Crystal	Space group	System	Method	Remark	Result
β-Ga2O3	C2/m	interstitial O, net spin 1 μB at charge +1 and 0 μB at charge 0	r2SCAN	this method missed its lab check	(+1/0) thermodynamic transition level above the valence band edge 0.64 eV; donor ionization energy (+1/0) 2.38 eV
O diffusion along the (10-11)[1-210] symmetric tilt grain boundary in hcp Ti	-	-	PBEsol	the same calculation in r2SCAN missed its lab check	segregation energy from the energetically most favorable site in bulk titanium (negative if exothermic) -0.05 eV
β-trisilicon tetranitride	P6$_3$/m	Se substitutional on N (Se$_{N}$), charge -2, spin 1/2, on the N site with 3 Si at a mean 1.74 Å, about C1 symmetry, nucleus: Si with 3 N at 1.78 to 1.81 Å and 1 Se at 2.33 Å, with the most spin	PBEsol on HSE06 geometries	this charge is never the stable one	N↑ − N↓ in the atom's Voronoi cell 0.313 electrons
tetragonal lead titanium oxide	P4mm	Ca substitutional on Pb (Ca$_{Pb}$)	HSE06	-	single stable charge state of the dopant 0.00 e
Rh(CH$_2$CHCH$_2$)(CO)$_2$* → Rh(CO)$_2$* + CH$_2$CHCH$_2$* over RhAl(110) terminated by Al and Rh, H precoverage 7.9 nm⁻²	-	A = 1.01 nm²	rev-vdW-DF2	the surface itself rearranges; the layer rearranges into a higher form than its reference, and a lower one may exist	Rh–C distance in the transition state, breaking bond 3.56 angstrom; magnitude of the TS imaginary frequency with the slab atoms held fixed 90 cm-1; Q$_{ads}$^TS (Bader, net) -1.39 e; ΔZPE‡ (forward) -0.09 eV
corundum (aluminium oxide)	-	Mg-N pair (Mg$_{Al}$–N$_{O}$), charge +3, spin 1/2, about C1 symmetry, nucleus: Al with 6 O at 1.79 to 2.15 Å, 2.56 Å from the atom with the most spin	DD-PBE0 on HSE06 geometries	-	²⁷Al quadrupolar coupling constant 8.40 MHz; N↑ − N↓ in the atom's Voronoi cell 0.002 electrons
polar orthorhombic HfO$_2$ (space group Pca2_1) with 6.25% of the cations replaced by Y and 6.25% by Ta	-	epitaxially strained to the (001) plane of the polar phase at +2% biaxial strain, in its own lowest-energy orientation, single Hf$_{28}$Y$_2$Ta$_2$O$_{64}$ SQS	HSE06 on r2SCAN+rVV10 geometries	not checked against measurements	calculated energy gap (counting any defect levels) 5.40 eV
cubic TiN (titanium(III) nitride)	Fm$\bar{3}$m	vacancy-assisted Sc migration, substitutional on the Ti site, paired with V_Ti	r2SCAN	not checked against measurements	E$_b$(solute–vacancy), with E$_b$ > 0 for attraction 0.02 eV
an extra S atom in amorphous Ru50Ta50	-	mean over cells, at the highest saddle of the easiest endless path	r2SCAN	a learned potential made the glass	d$_{NN}$ of S 2.23 angstrom; coordination of S 6.7
hexagonal ZnO (zinc monoxide)	P6$_3$mc	interstitial Na at the threading mixed (a+c) dislocation, 1/3⟨11-23⟩(1$\bar{1}$00) slip system, dislocation line along [0001], lowest-energy core configuration found, 1 defect per 10.4 Å of dislocation length	HSE06 on r2SCAN geometries	the same calculation in r2SCAN missed its lab check in Si; may not be converged with the cell's size	E$_b$ to the dislocation (E$_b$ > 0 attractive), E$_F$ − E$_{VBM}$ = 0.14 eV 1.44 eV; E$_b$ to the dislocation (E$_b$ > 0 attractive), E$_F$ − E$_{VBM}$ = 2.45 eV 1.44 eV
amorphous In-Ga-Zn-O (In:Ga:Zn = 1:4:1)	-	O atom (bonded to 1 In and 2 Ga; 2.53 Å from the defect) at an O vacancy holding two H (charge 0; as two H on metals; the missing O was bonded to 1 In, 1 Ga and 2 Zn; nearest metals Zn at 1.9 Å, Zn at 2.0 Å, In at 2.2 Å, Ga at 2.3 Å and Ga at 3.6 Å)	LAK on r2SCAN geometries	such values missed their lab check; a learned potential made the glass; includes a lasting rearrangement of the glass	NQCC C_Q for ¹⁷O 4.52 MHz
amorphous Ga-Zn-O with Ga:Zn = 5:1	-	Ga atom (bonded to 4 O; 2.40 Å from the defect) at an O vacancy holding two H (charge +2; as one H on metal and a hydroxyl; the missing O was bonded to 3 Ga; nearest metals Ga at 1.8 Å, Ga at 2.0 Å, Ga at 2.2 Å, Ga at 3.1 Å and Zn at 3.6 Å)	r2SCAN	not checked against measurements; a learned potential made the glass; without the cell's charged background, about 0.2 eV higher per unit of positive charge; with the core hole its sign may differ	initial-state Ga 1s core-level shift (CLS) from the mean Ga binding energy in the defect-free film 0.08 eV; Ga 1s binding energy shift in the initial-state approximation, relative to the same atom without the defect 0.40 eV